Computed values

CdInAlO4 [R3m, No. 160], +1.6% biaxial strain in the (11-20) plane by r²SCAN (remark: doubtful) => hole mass (harmonic mean over directions) 2.620 m_e
GeSi3O8 [Pmmm], +2.4% biaxial strain in the (001) plane by GLLB-SC => hole mass (harmonic mean over directions) 1.488 m_e
Sc3InYN5 [I4mm] by mBJ => hole mass (harmonic mean over directions) 0.431 m_e
Zn2InAl3O8 [Cm, No. 8], -3% biaxial strain in the (010) plane by PBE (remark: doubtful) => hole mass (harmonic mean over directions) 1.884 m_e
MoS2, 2D sheet, +2.4% biaxial strain in its plane by WC+SOC => hole mass (harmonic mean over directions) 1.751 m_e
alpha-quartz GeO2 [P3221], +2% biaxial strain in the (0001) plane by PBEsol (remark: doubtful) => hole mass (harmonic mean over directions) 3.896 m_e
Sr2HfTiO6 [Amm2], -2% biaxial strain in the (001) plane by revPBE (remark: doubtful) => hole mass (harmonic mean over directions) 1.528 m_e
MgHgS2 [R3m] by PBE => hole mass (harmonic mean over directions) 0.288 m_e, shear modulus (Hill average) 17.32 GPa, Young's modulus (Hill average) 46.83 GPa, elastic constant C11 82.88 GPa, elastic constant C12 42.19 GPa